Computed values

LaNiRhP2 (P4/nmm) by r²SCAN → mean imaginary part of the interband dielectric function from 800 to 2500 nm 31
ScTi4Co5 (P4/mmm) by r²SCAN → mean imaginary part of the interband dielectric function from 800 to 2500 nm 15